Calculated properties

Task: estimate the PBEsol result for weberite-type TaY3O7 [C222_1, #20].
Answer: m_h* (harmonic average over directions) 1.837 m0